According to r2SCAN+rVV10, the point defect Hf(Sc) in Sc2FeCo3 (space group R-3m) (1 in every 8 substituted) has a DOS within ~0.4 eV of EF of 0.690 states/eV per atom, a spin polarization ratio near the Fermi energy of -38.72 %, a net spin magnetisation per cell of 19.74 μB and a largest on-site spin moment of 2.582 μB. At the r2SCAN+D3(BJ) level, MAX-phase niobium gallium carbide shows a DOS within ~0.4 eV of EF of 0.380 states/eV per atom.